With r2SCAN+rVV10, we obtain for a surface Si atom (bonded to 3 Si, and to N of the adsorbate; 0.2 Å below the adsorbate-free surface's top heavy atom) beside intact adsorbed Sn(NMe2)4 on clean Si(100)-p(2×2) with buckled dimers (0.85 nm⁻² coverage) (remark: at best metastable, as a reacted form is lower) a d_min(Si–Si) of 2.39 Å, a max. Si-Si bond distance of 2.48 Å and a Si–N bond length to the adsorbate of 1.93 Å.
With HSE06-D3(BJ)//r2SCAN+rVV10, we obtain for the reaction Ru(tmm)(CO)3 → Ru(tmm)(CO)2* + CO (Ru(tmm)(CO)3 = tricarbonyl(trimethylenemethane)ruthenium) at a full inhibitor layer of aniline (bound by aniline + OH* → C6H6N* + H2O; 4.2 per nm²) on OH-terminated amorphous HfO2 (6.7 OH nm⁻²) (supercell area of 1.19 nm²) (remark: not checked against measurements; a surface atom is drawn up, over an unknown barrier; from a constrained structure, not a true saddle; one patch of a glass that a learned potential made) a ΔE_TS (vs. separated reactants) of 3.20 eV, a surface reaction barrier starting from the adsorbed state of 3.74 eV and a TS energy on the inhibited surface relative to that on the uninhibited surface, each at its best site of 2.49 eV.